Simulation summary

Tl2Ga2AlAs5 (space group I-4m2) | DFT-PBEsol | formation enthalpy -0.13 eV/atom
Ta2V3Fe (space group R-3m) | DFT (r2SCAN) | formation enthalpy -0.14 eV/atom
ordered PbS0.25Se0.5Te0.25 (space group R3m) | vdW-DF-C09 | formation enthalpy -0.59 eV/atom
Zn2Sc2Zr (space group I4/mmm) | DFT (LDA) (remark: doubtful: it includes the strain energy of another functional's geometry) | formation enthalpy -0.16 eV/atom
Sb3GaN2As2 (space group Cmm2) | N12 | formation enthalpy 0.41 eV/atom
YGe2 (space group I4/mmm) | DFT (r2SCAN) | formation enthalpy -0.45 eV/atom
Ti2Al3Ag3 (space group Pm) | DFT-PBEsol (remark: doubtful: the cells may differ in a second way, such as a distortion that only some of them made, so their differences needn't come from the stated change) | formation enthalpy -0.20 eV/atom
NiTa7 (space group P4/mmm) | hybrid DFT (HSE06) | formation enthalpy 0.01 eV/atom
VHgBr4 (space group C2/m) | rVV10 (remark: not the ground state) | formation enthalpy -0.90 eV/atom
BaRuPb2O6 (space group R-3) | revTPSS (remark: doubtful: it includes the strain energy of another functional's geometry) | formation enthalpy -1.32 eV/atom
Mo8CrW (space group P-1) | hybrid DFT (HSE06) | formation enthalpy 0.14 eV/atom
FrScSe2 (space group P6_3/mmc) | AM05+SOC (remark: doubtful: it includes the strain energy of another functional's geometry) | formation enthalpy -1.49 eV/atom
Cd2Zn3Se4Te (space group R3m) | vdW-DF-cx (remark: doubtful: it includes the strain energy of another functional's geometry) | formation enthalpy -0.51 eV/atom
Ga3P2Sb (space group Cm) | hybrid DFT (HSE06) | formation enthalpy -0.36 eV/atom
NaLiS2 (space group P-6m2) | hybrid DFT (HSE06) | formation enthalpy -0.85 eV/atom
Y2B3C (space group Imm2) | RPA@r2SCAN | formation enthalpy -0.56 eV/atom
CdHg2SeTe2 (space group I-4m2) | LAK (remark: doubtful: it includes the strain energy of another functional's geometry) | formation enthalpy -0.21 eV/atom
PbHg4Se5 (space group Imm2) | DFT-PBEsol | formation enthalpy -0.21 eV/atom
CuAgZnSiSe4 (space group I-4) | DFT-PBEsol | formation enthalpy -0.34 eV/atom
LaY3Se4 (space group Pm-3m) | PET-OMAD-S (machine-learned potential) | formation enthalpy -1.84 eV/atom
ordered Hf0.5Ti0.5Mo3 (space group Cmmm) | hybrid DFT (HSE06) | formation enthalpy 0.00 eV/atom
KCaP (space group P-62m) | hybrid DFT (HSE06) (remark: doubtful: it includes the strain energy of another functional's geometry) | formation enthalpy -0.51 eV/atom
Sc3HfZn4 (space group P4/mmm) | vdW-DF3-opt1 | formation enthalpy -0.36 eV/atom
Pt2CuZn (space group Cmmm) | DFT (r2SCAN) | formation enthalpy -0.41 eV/atom